Simulation summary

r2SCAN+D3(BJ) predicts that GeGaSbSe (P3m1, no. 156) has a lowest Γ-point phonon frequency excluding acoustic modes (imaginary reported as negative) of 52.38 1/cm. PET-OMAD-S (machine-learned potential) gives GaIn5S8 (I-4, no. 82) (uniaxial [110] strain of +2%) a lowest Γ-point phonon frequency excluding acoustic modes (imaginary reported as negative) of 28.98 1/cm. DFT (PBEsol) predicts that Ag2GeS2Te (Cmc2_1, no. 36) has a lowest Γ-point phonon frequency excluding acoustic modes (imaginary reported as negative) of 22.90 1/cm. rev-vdW-DF2 gives Li2GeSe3 (Imm2) a lowest Γ-point phonon frequency excluding acoustic modes (imaginary reported as negative) of 44.62 1/cm. HSE06 hybrid DFT predicts that AlGa2ZnCa (I-4m2, no. 119) (+1.5% equibiaxial strain in (001)) has a lowest Γ-point phonon frequency excluding acoustic modes (imaginary reported as negative) of 82.51 1/cm. rVV10 predicts that AgSeO3 (P-1) has a lowest Γ-point phonon frequency excluding acoustic modes (imaginary reported as negative) of 65.38 1/cm. HSE06 hybrid DFT predicts that InCuSnS3 (P21/m) has a lowest Γ-point phonon frequency excluding acoustic modes (imaginary reported as negative) of 22.26 1/cm. DFT (PBEsol) predicts that Nb2Mo3 (R-3m) (at 2 GPa) has a lowest Γ-point phonon frequency excluding acoustic modes (imaginary reported as negative) of 201.4 1/cm.